Formula & Symmetry & Case & Theory & Formation enthalpy [eV] \\
\hline
scandium platinum zinc silicide (Sc3PtZn3Si2) & P31m & neutral scandium vacancy defect, 27-atom cell, from the pure elements & DFT (r2SCAN) & 3.79 \\